At the DFT-PBEsol level, MgCdVO4 (Cm) shows a net magnetic moment of 0.14 μB per atom.
At the OFR2 level, CuNiRhTi (Pmmm) (on the lattice of HfRhNiCu) shows a net magnetic moment of 0.00 μB per atom.
At the rVV10 level, VSnS2Se2 (P-3m1) (on the lattice of NbSnS2Se2) shows a net magnetic moment of 0.17 μB per atom.
At the DFT-r2SCAN level, CuAu2Ti (P4/mmm) shows a net magnetic moment of 0.21 μB per atom.